Simulation summary

r²SCAN gives LaLu2Cu (P4mm) a min. optical phonon freq. at Γ (imag. as negative) of 60.48 1/cm.
PBEsol predicts that CrSi<sub>2</sub> (#70) has a min. optical phonon freq. at Γ (imag. as negative) of 182.7 1/cm.
rVV10 predicts that WHf<sub>3</sub>S<sub>8</sub> (#187) has a min. optical phonon freq. at Γ (imag. as negative) of 12.26 1/cm.
r²SCAN gives CdHgMg<sub>4</sub>S<sub>6</sub> (#156) a min. optical phonon freq. at Γ (imag. as negative) of 25.14 1/cm.
PET-OMAD-S (machine-learned potential) gives In<sub>5</sub>As<sub>4</sub>Sb (#160) (at a pressure of 2 GPa) a min. optical phonon freq. at Γ (imag. as negative) of 25.44 1/cm.
HSE06 gives La4N2Te3 (C2/c) a min. optical phonon freq. at Γ (imag. as negative) of 54.64 1/cm.
MACE-MPA-0 (machine-learned potential) gives MgZr<sub>2</sub>Zn (#99) a min. optical phonon freq. at Γ (imag. as negative) of 95.11 1/cm.
PBEsol predicts that KNa<sub>2</sub>BiBr<sub>6</sub> (#146) has a min. optical phonon freq. at Γ (imag. as negative) of 39.86 1/cm, a direction-averaged optical dielectric constant of 3.444, a static refractive index n(0) averaged over directions of 1.856 and an extraordinary minus ordinary refractive index of -0.007.
PET-OMAD-S (machine-learned potential) predicts that ZrNbN2 (Pmmn) has a min. optical phonon freq. at Γ (imag. as negative) of -204.1 1/cm.
PET-MAD-S 1.6 (machine-learned potential) gives ZrNbRuC (P-6m2) a min. optical phonon freq. at Γ (imag. as negative) of 41.41 1/cm.
EAM (force field) predicts that Ti<sub>4</sub>Mg<sub>3</sub> (#191) has a min. optical phonon freq. at Γ (imag. as negative) of 61.59 1/cm.
r²SCAN gives ThTeF<sub>2</sub> (#59) a min. optical phonon freq. at Γ (imag. as negative) of 65.52 1/cm.
r²SCAN predicts that Tl<sub>2</sub>BiOF<sub>5</sub> (#107) has a min. optical phonon freq. at Γ (imag. as negative) of -36.73 1/cm, a direction-averaged optical dielectric constant of 3.015 and a static refractive index n(0) averaged over directions of 1.736.
PBEsol predicts that LaPtSi<sub>2</sub> (#166) has a min. optical phonon freq. at Γ (imag. as negative) of 111.2 1/cm, an ab-plane electron-phonon resistivity at 300 K of 21.44 μΩ-cm, a phonon-limited electrical resistivity ρ<sub>c</sub> at 300 K of 23.77 μΩ-cm, an EPC constant λ of 0.358 and an electron MFP at 300 K of 8.258 nm.
HISS gives Mg8SeSTe6 (#6) a min. optical phonon freq. at Γ (imag. as negative) of 44.32 1/cm.
EAM (force field) gives gamma′-Ni3Al (Pm-3m) (-0.8% biaxial strain in the (001) plane) a min. optical phonon freq. at Γ (imag. as negative) of 214.9 1/cm.
rVV10 predicts that Hf<sub>2</sub>SSe<sub>2</sub>Te (#156) (uniaxially strained by +1.5% along [11-20], zero transverse strain) has a min. optical phonon freq. at Γ (imag. as negative) of 19.80 1/cm.
HSE06 predicts that Mo<sub>2</sub>InSn<sub>3</sub> (#42) has a min. optical phonon freq. at Γ (imag. as negative) of 102.7 1/cm.
r²SCAN predicts that Pb<sub>5</sub>SnS<sub>5</sub>Se (#156) (under biaxial strain of +1.2% in the (0001) plane) has a min. optical phonon freq. at Γ (imag. as negative) of -46.90 1/cm.
PBEsol predicts that TiNiPd2 (P4/mmm) (at 3 GPa) has a min. optical phonon freq. at Γ (imag. as negative) of 138.7 1/cm.
r²SCAN gives CaYC<sub>4</sub> (#65) (+2% [001] uniaxial strain) a min. optical phonon freq. at Γ (imag. as negative) of 99.04 1/cm.
optPBE-vdW gives SrLaYAg (#99) a min. optical phonon freq. at Γ (imag. as negative) of 61.59 1/cm.
HSE06 gives Cd3Zn4Se7 (R3m) (+2% biaxial strain in the (0001) plane) a min. optical phonon freq. at Γ (imag. as negative) of 23.15 1/cm.
rVV10 gives PbGeS<sub>2</sub>Se<sub>2</sub> (#12) a min. optical phonon freq. at Γ (imag. as negative) of -112.7 1/cm.